DFT results

With DFT-r2SCAN, we obtain for CdCu₄S₄Se (space group R3m, #160) a density of states within about 0.2 eV of the Fermi level of 0.783 states/eV per atom.

Calculations on Li2AlGaS3Se (space group P1) with DFT-PBEsol yield a hole mass (harmonic mean over directions) of 0.637 m_e, a shear modulus (Hill average) of 20.29 GPa, a Young's modulus (Hill average) of 52.92 GPa, a highest zone-centre vibration of the computed cell of 429.5 cm⁻¹, an energy of mixing from Li2Ga2S3Se and Li2Al2S3Se in the C2 structure of 0.840 meV/atom and a Poisson's ratio (Hill average) of 0.304.

With vdW-DF-cx, we obtain for NiSi (space group C2/m) (on the lattice of PtSi) a density of states within about 0.2 eV of the Fermi level of 0.516 states/eV per atom and a mean Fermi velocity of 6.567 10⁵ m/s.

Calculations on In₂SnTeO₈ (space group Cmmm, #65) (at p = 6 GPa) with MACE-MPA-0+D3(BJ) (machine-learned potential) yield a lowest optical phonon at the zone centre (negative if imaginary) of 27.77 cm⁻¹.

Calculations on Cu₂InBTe₂Se₂ (space group P1, #1) with DFT-HSE06 yield a formation energy of -0.27 eV per atom.

With HISS, we obtain for CsTlK2I4 (space group P2/m) a computed smallest direct gap of 4.563 eV, a shear modulus (Hill average) of 5.60 GPa, a Young's modulus (Hill average) of 14.50 GPa, a Poisson's ratio (Hill average) of 0.293, a longitudinal speed of sound in a polycrystal of 2.191 km/s and a transverse speed of sound in a polycrystal of 1.185 km/s.

With DFT (LDA), we obtain for 2H-Ge (strained +1.5% in shear between [0001] and [112̄0]) an energy relative to the unstrained cell of 0.631 meV/atom and a shear stress of 0.608 GPa.

Calculations on In3Al2P3Sb2 (space group R3m) with DFT-r2SCAN (remark: doubtful: two programs disagree under PBEsol) yield a mean lattice thermal conductivity at 300 K of 12.10 W/(m K), a lattice thermal conductivity across the c axis at 300 K of 15.18 W/(m K), a lattice thermal conductivity along the c axis at 300 K of 5.931 W/(m K) and a mean lattice thermal conductivity at 300 K with a single isotope of each element of 12.16 W/(m K).

Calculations on Mg₂ScTaO₆ (space group R3, #146) ((0001) biaxial strain, ε = +1.5%) with HSEsol yield a computed smallest direct gap of 6.107 eV.

With DFT (LDA), we obtain for GaAlBAs₃ (space group C222₁, #20) a computed smallest direct gap of 1.220 eV.

With DFT-HSE06, we obtain for CoAl₇ (space group Fm3̄m, #225) a computed band gap of 0.00 eV.

With mTASK, we obtain for GaAl₂P₂As (space group I4̄m2, #119) (remark: doubtful) a mean electron effective mass of 0.35 electron masses.

Calculations on Sr₂MnSnO₆ (space group I4/m, #87) ((001) biaxial strain, ε = +2.4%) with PET-OMat-S (machine-learned potential) yield a lowest optical phonon at the zone centre (negative if imaginary) of -97.49 cm⁻¹.

With DFT-r2SCAN, we obtain for SbSO (space group I4/mmm) (+2% uniaxial strain along [110]) a mean transverse strain of -0.369 %.

Calculations on Hf₂N₂Se (space group P6₃/mmc, #194) with PET-OMat-S (machine-learned potential) yield an elastic constant C44 of 80.45 GPa, a Poisson's ratio (Hill average) of 0.299, a longitudinal speed of sound in a polycrystal of 5.075 km/s, a transverse speed of sound in a polycrystal of 2.718 km/s and an elastic Debye temperature of 366.0 K.

Calculations on Ga₄Al₂N₄SbP (space group Cm, #8) ((100) biaxial strain, ε = -1.5%) with DFT-PBEsol yield a computed band gap of 0.00 eV.

With DFT (LDA), we obtain for In₃GaAlSb₅ (space group R3m, #160) a density of states within about 0.2 eV of the Fermi level of 0.039 states/eV per atom.

Calculations on InAl₃AsSb₃ (space group R3m, #160) with DFT-HSE06 yield a volume of 29.0 Å³ per atom.

With r²SCAN+D4, we obtain for BaSrCu₂S₂F₂ (space group P4mm, #99) a static dielectric constant of 12.5.

With MACE-MPA-0+D3(BJ) (machine-learned potential), we obtain for BaCO₃ (space group R3m, #160) ((0001) biaxial strain, ε = +1%) an energy relative to the unstrained cell of 1.014 meV/atom and a mean in-plane stress, positive in tension of 1.039 GPa.

With rVV10, we obtain for HgCN₂ (space group P2₁/c, #14) (-1.2% [001] uniaxial strain) a computed smallest direct gap of 1.770 eV.

Calculations on In₂Al₃N₅ (space group R3̄m, #166) (-1% [112̄0] uniaxial strain) with DFT-r2SCAN yield an energy relative to the unstrained cell of 1.266 meV/atom and a uniaxial stress, positive in tension of -3.905 GPa.

With r²SCAN+rVV10, we obtain for Ca₂NiPd (space group Immm, #71) a volume of 20.3 Å³ per atom.

With DFT-r2SCAN, we obtain for Al₄N₃P (space group Cm, #8) (strained +1.5% in shear between [010] and [100]) an energy relative to the unstrained cell of 0.810 meV/atom and a shear stress of 1.374 GPa.